Calculated properties

We ran r2SCAN+rVV10 on BCl3 adsorbed on hydroxylated monoclinic HfO2(-111), with 2.3 terminal OH and 2.3 bridging OH per nm² (coverage 0.76 per nm², intact) (remark: a bond of the surface opens) and found that its shortest interfacial Cl-Hf bond, adsorbate Cl to substrate Hf is 2.62 Å, its shortest interfacial B-O bond, adsorbate B to substrate O is 1.38 Å, its minimum H-bond length, surface O-H···Cl (H···acceptor distance) is 2.59 Å and its largest-magnitude change in B-Cl bond length on adsorption (signed) is 0.305 Å.